{"compound": "UPTe", "space_group": "I4/mmm", "system": "neutral Te-on-P antisite, 30-atom cell, from the pure elements", "method": "PET-OMat-S (machine-learned potential)", "formation energy [eV]": 0.81}
{"compound": "orthorhombic Sr3AsSb", "space_group": "No. 59", "system": "sulfur replacing arsenic, 1 out of 6", "method": "PET-OMat-S (machine-learned potential)", "substitution energy [eV]": -1.18}
{"compound": "(10-10) trigonal PtB surface", "space_group": "No. 164", "system": "8.0 Å slab", "method": "PBEsol", "surface energy γ [J/m²]": 1.83}
{"compound": "tetragonal Ba2IrPt3Ge4", "space_group": "No. 115", "system": "strontium replacing barium, 1 out of 8", "method": "r²SCAN", "lattice parameter along the a axis [Å]": 4.418, "lattice parameter c [Å]": 10.49, "average nearest-neighbor distance at the 16-coordinate dopant site [Å]": 3.386, "change in cell volume per atom [%]": -0.863}
{"compound": "monoclinic Zr2Sn3Se10", "space_group": "No. 12", "system": "isolated sheet, layer count 1", "method": "PET-OMat-S+D3(BJ) (machine-learned potential)", "heat of formation [eV per atom]": -0.64}
{"compound": "orthorhombic YbCuSb", "space_group": "No. 36", "system": "arsenic replacing antimony, 1 out of 8", "method": "PBEsol", "remark": "doubtful: the cells may differ in a second way, such as a distortion that only some of them made, so their differences needn't come from the stated change", "DOS near E_F (about ±0.4 eV) [states/eV per atom]": 4.257}
{"compound": "tetragonal HfZrO4", "space_group": "No. 88", "system": "neutral hydrogen interstitial, 24 atoms per supercell, pure elements as reference", "method": "PBEsol", "formation energy [eV]": 2.74}
{"compound": "orthorhombic Zr2V2Cu3AgGa8", "space_group": "No. 42", "method": "r²SCAN", "mass density [g/cc]": 7.619, "avg. NN distance r_NN [Å]": 2.629, "lattice parameter along the a axis [Å]": 7.622, "b-axis lattice constant [Å]": 7.647, "lattice parameter c [Å]": 17.06, "average distance from Cu to its 12 nearest neighbors [Å]": 2.703}
{"compound": "(100) tetragonal ScPtCu surface", "space_group": "No. 107", "system": "6.7 Å slab", "method": "PBEsol", "surface energy γ [J/m²]": 1.85}
{"compound": "trigonal Au3Bi5Sb", "space_group": "No. 157", "method": "r²SCAN", "DOS near E_F (about ±0.4 eV) [states/eV per atom]": 0.480}
{"compound": "Gd3Ni3AlGa2", "space_group": "Amm2", "method": "r²SCAN", "magnetic moment per atom [μB per atom]": 2.46}
{"compound": "(010) orthorhombic RaAg2SnS4 surface", "space_group": "No. 23", "system": "10.8 Å slab", "method": "HSE06", "calculated bandgap [eV]": 2.32}